Calculated properties

At the r2SCAN with half a core hole level, an O atom (neighbours Ga at 1.83 Å (which has 5 O), In at 2.08 Å (6 O), In at 2.25 Å (6 O)) in amorphous InGaZnO4 (defect-free, quenched sample 3, 1 eV broadening, energy scale calibrated to ZnO's measured peak) (remark: not checked against measurements; a learned potential made the glass) shows a peak cross-section of the O K-edge absorption (1st of 3 peaks) of 1.22 Mb, a peak cross-section of the O K-edge absorption (2nd of 3 peaks) of 0.69 Mb and a peak cross-section of the O K-edge absorption (3rd of 3 peaks) of 0.69 Mb.